{"formula": "Rb2CuAuC4", "sg": "Pmmm", "case": "at 0.5 GPa", "xc": "LDA", "remark": "doubtful: it relaxed to a cell whose proportions differ from the given one's by over 8%", "V/N [A^3/atom]": 22.7}
{"formula": "RuPt3Ni2", "sg": "P3m1", "xc": "r²SCAN+SOC", "D(E) averaged from about 0.2 eV below to about 0.2 eV above EF [states/eV per atom]": 1.051, "maximum site-projected spin moment [μ_B]": 1.003, "magnitude of the largest atomic orbital magnetic moment [μ_B]": 0.058}
{"formula": "LaCu3Al2", "sg": "P6/mmm", "xc": "GAM", "minimum optical phonon frequency ω_min at the Γ point (imaginary modes negative) [1/cm]": 60.81}
{"formula": "LaPt2GaGe", "sg": "I4mm", "xc": "PET-OMAD-S (machine-learned potential)", "elastic constant C11 [GPa]": 146.1, "elastic constant C12 [GPa]": 72.65, "elastic constant C13 [GPa]": 103.2, "elastic constant C33 [GPa]": 172.8, "elastic constant C44 [GPa]": 57.83}
{"formula": "K2AgSb", "sg": "Cmcm", "case": "-2.25% [100] uniaxial strain, lateral dimensions fixed", "xc": "PET-OMat-S+D3(BJ) (machine-learned potential)", "strain energy per atom [meV per atom]": 2.225, "σ_uniaxial (tensile > 0) [GPa]": -0.991}
{"formula": "CaH4O2Br2", "sg": "C2/m", "xc": "B3LYP", "remark": "without LO-TO splitting", "highest phonon wavenumber at q = 0 (without LO–TO splitting) [1/cm]": 3647}
{"formula": "Ac4N2TeSeI2", "sg": "Cm", "xc": "PBEsol", "effective mass of electrons [m_e]": 0.32}
{"formula": "ordered Hf0.5Zr0.5O2", "sg": "I-4m2", "case": "external pressure of 2.5 GPa", "xc": "MS-B86bl", "V/N [A^3/atom]": 14.1}
{"formula": "Sc3Co", "sg": "P63/mmc", "xc": "r2SCAN", "D_calc [g/cm^3]": 4.179, "average nearest-neighbor distance [Å]": 2.700, "a [Å]": 6.482, "c lattice constant [Å]": 4.233, "avg. NN distance at the Co site (12 neighbors) [Å]": 2.973}
{"formula": "HgCdSn2Se4", "sg": "C2/m", "xc": "r²SCAN+rVV10", "D(E) averaged from about 0.2 eV below to about 0.2 eV above EF [states/eV per atom]": 0.213}
{"formula": "Sb6GaP3As4", "sg": "R3m", "case": "in the In6GaP3As4 lattice", "xc": "r2SCAN", "D(E) averaged from about 0.4 eV below to about 0.4 eV above EF [states/eV per atom]": 0.425}
{"formula": "Ag2MnSiS3Se", "sg": "Cm", "xc": "r2SCAN", "directionally averaged hole effective mass (harmonic mean) [m_e]": 1.050, "maximum site-projected spin moment [μ_B]": 4.379}
{"formula": "Ir3Rh", "sg": "P4/mmm", "xc": "PBEsol", "D(E) averaged from about 0.2 eV below to about 0.2 eV above EF [states/eV per atom]": 1.000, "avg. Fermi velocity vF [10⁵ m/s]": 5.640, "directionally averaged bare plasma frequency [eV]": 9.535, "Drude ħω_p (ab-plane component) [eV]": 9.678, "c-axis Drude plasma frequency [eV]": 9.242, "ρ0λ averaged over transport directions [10⁻¹⁶ Ω m²]": 4.071}
{"formula": "MgZnSn2As4", "sg": "I-4", "case": "under biaxial strain of +1% in the (100) plane", "xc": "LDA", "strain energy per atom [meV per atom]": 1.189, "mean in-plane stress (negative in compression) [GPa]": 0.716}
{"formula": "TeO2", "sg": "Fdd2", "case": "under biaxial strain of +2% in the (001) plane", "xc": "PBEsol", "strain energy per atom [meV per atom]": 4.155, "mean in-plane stress (negative in compression) [GPa]": 2.099}
{"formula": "InAgSSe", "sg": "R-3m", "case": "on the lattice of YAgSSe", "xc": "PBEsol", "D(E) averaged from about 0.2 eV below to about 0.2 eV above EF [states/eV per atom]": 0.274}
{"formula": "LiAgAlGaS4", "sg": "I-4", "xc": "LDA", "mean electronic dielectric constant ε∞": 5.596, "static refractive index n(0) averaged over directions": 2.366, "birefringence n∥ − n⊥ relative to the optic axis": 0.019}
{"formula": "TaNbW2C2", "sg": "Pm", "xc": "PBEsol", "V/N [A^3/atom]": 12.9}
{"formula": "Hf2TiSiO8", "sg": "I-4m2", "case": "external pressure of 9 GPa", "xc": "rev-vdW-DF2", "calculated energy gap [eV]": 3.82}
{"formula": "GaAl2PAs2", "sg": "I-4m2", "case": "under biaxial strain of +3.6% in the (001) plane", "xc": "r2SCAN", "strain energy per atom [meV per atom]": 21.09, "mean in-plane stress (negative in compression) [GPa]": 4.134}
{"formula": "monoclinic AlNbO4", "sg": "C2/m", "xc": "SCAN", "remark": "doubtful: it includes the strain energy of another functional's geometry", "enthalpy of formation [eV/atom]": -3.19}
{"formula": "HfSeTe", "sg": "P3m1", "case": "under biaxial strain of +2% in the (0001) plane", "xc": "r²SCAN+D3(BJ)", "minimum optical phonon frequency ω_min at the Γ point (imaginary modes negative) [1/cm]": 91.20}
{"formula": "Al3As2Sb", "sg": "I-4m2", "case": "under biaxial strain of -1.5% in the (001) plane", "xc": "PET-OMat-S (machine-learned potential)", "V/N [A^3/atom]": 25.3}
{"formula": "AlCl3", "sg": "R-3", "case": "external pressure of 4.5 GPa", "xc": "r²SCAN+D3(BJ)", "calculated minimum vertical band gap [eV]": 6.167}